At the rev-vdW-DF2 level, the band of the Si-O stretch of OH bonded to Si (mixed with the motion of the slab's own bonds; bend of OH bonded to Si; 2 modes per cell) at the reacting site before the step O-SiMe3* + GaMe3 → O-GaMe2* + SiMe4 (earlier: SiMe3(NMe2) binds at O-H and loses NMe2 as HNMe2) on α-cristobalite SiO2(101) slab bearing 4.9 single silanols (≡Si-OH) per square nanometer of surface (in-plane cell area of 1.6 nm²) shows a mean bond distance of the stretching bonds of 1.638 Å.